Crystal; Symmetry; Case; Functional; Displacement Δz from the ideal bulk site along the outward normal of the vicinal surface [Å]; Mean signed deviation of bond lengths from their bulk values [%]; Centroid of the occupied d-projected DOS with respect to EF [eV]; Site-resolved magnetic moment [Bohr magnetons]
Co; P63/mmc, No. 194; step along [1-210] (that of faces tilted towards (10-10)) on the (10-11) surface, one-layer step derived from non-reconstructed vicinal (40-43), 17.0 Å terraces capped by a narrowly spaced plane pair, second most energetically favorable edge termination at the PBEsol level, its lowest-coordination site being Co with 6 nearest neighbors, mean value for Co atoms having 8 neighbors inside a 2.92 Å radius; PBEsol; -0.05; -0.7; -2.01; 1.78